DFT results

Crystal & System & Method & Remark & Energy relative to AbBcBbA BcCaCcB stacking [meV per unit cell] & Interlayer spacing between the facing atomic planes [Å] & Electrostatic potential step (vacuum above minus below) [mV] \\
\hline
bilayer of WSiGeN4 (N-Si-N-W-N-Ge-N from the bottom) on MoSi2N4 midway between AbBcBbA BcCaCcB and AbBcBbA CaAbAaC stacking & site order bottom to top, uppercase = anion, coherently strained layers & optB86b-vdW & not checked against measurements & 12.51 & 3.071 & -543.6 \\
bilayer of WSiGeN4 (N-Ge-N-W-N-Si-N from the bottom) on WSi2N4 midway between AbBcBbA BcCaCcB and AbBcBbA CaAbAaC stacking & site order bottom to top, uppercase = anion, coherently strained layers & rev-vdW-DF2 & not checked against measurements & 14.27 & 3.035 & 552.5 \\